Compound & Space group & System & Functional & Modulus of rigidity [GPa] & Young modulus [GPa] & experiment \\
\hline
TlAgO2 & R-3m & - & r²SCAN+rVV10 & 16 & 45 & - \\
LiCu2Si & Fm-3m & - & r²SCAN & 63 & 161 & - \\
SrSnTeO6 & P312 & - & r²SCAN & 48 & 124 & - \\
YRhGa3Ge & I4/mmm & - & r²SCAN & 44 & 114 & - \\
Sc2OsPb & Fm-3m & - & r²SCAN & 31 & 85 & - \\
Na4GaAl2Si3O12Cl & Cc & - & r²SCAN & 29 & 74 & - \\
CaVO2 & I41/amd & - & r²SCAN & 90 & 225 & - \\
Bi16Te3 & R-3m & - & r²SCAN+rVV10 & 18 & 47 & - \\
K3TbF6 & P21/c & - & r²SCAN & 14 & 37 & - \\
calcium-ferrite-type CaGa2O4 & Pnma & - & r²SCAN+rVV10 & 106 & 269 & - \\
Zr4In2N & I41/amd & - & r²SCAN & 57 & 148 & - \\
Ga6Se7 & P21/m & - & r²SCAN & 13 & 32 & - \\
Y3Ni4Ga4 & Immm & - & r²SCAN & 32 & 87 & - \\
A-site-ordered perovskite YMn3Al4O12 & - & - & r²SCAN+U & 149 & 368 & - \\
Ni8AlSi2 & Immm & - & r²SCAN & 87 & 228 & - \\
monoclinic ZnSiO3 pyroxene & - & - & r²SCAN & 52 & 130 & - \\
MnCoCuGe2 & Pmma & - & r²SCAN & 73 & 186 & - \\
Sb8Te3 & R-3m & - & r²SCAN+rVV10 & 24 & 58 & - \\
Ti6ZnSn & Pm-3 & - & r²SCAN & 62 & 157 & - \\
Sr2FePdO6 & R-3 & - & r²SCAN & 40 & 110 & - \\
Cu5Au4Al & P-1 & - & r²SCAN & 36 & 99 & - \\
Na3Mg2Sn & I41/amd & nonmagnetic calculation & r²SCAN & 17.4 & 42.5 & - \\
PdAg2 & C2/m & - & r²SCAN+rVV10 & 43 & 117 & - \\
BaAuSi & P-6m2 & - & r²SCAN & 26 & 67 & - \\
Cs2AgBiBr6 & Fm-3m & - & r²SCAN+rVV10 & 11 & 29 & Young's modulus = 22.6 GPa \\
ordered Zr0.25Ti0.75N & Cmmm & - & PBEsol & 183 & 453 & - \\
Ni2FeSbO6 & R3 & - & r²SCAN+U & 87 & 227 & - \\
RbNbTeO6 & Imma & - & r²SCAN & 90 & 217 & - \\
KNb2S4 & Imm2 & - & r²SCAN & 30 & 75 & - \\
Sr4Al6O13 & I-43m & - & r²SCAN+rVV10 & 28 & 76 & - \\
AcN & P63mc & - & r²SCAN+rVV10 & 17 & 47 & - \\
YCu4P2 & P42/mnm & - & r²SCAN & 61 & 159 & - \\